Calculated properties

1. Pt3Ag2Cu2 (C2/m): PBEsol density 15.22 g/cm3, average nearest-neighbour interatomic distance 2.632 angstrom, cell parameter a 8.815 angstrom, unit-cell parameter b 3.897 angstrom, cell parameter along the c axis 5.920 angstrom, lattice parameter β (conventional cell) 95.39 degrees
2. VSc2AsO8 (I-4): CHGNet 0.3.0 (machine-learned potential) frequency of the lowest Γ-point optical mode (negative values denote imaginary frequencies) 144.0 1/cm
3. IrFe6Si (R-3m): PBEsol ΔHf -0.2 eV atom⁻¹
4. PdTiS2 (P-6m2): PBEsol compression modulus 103 GPa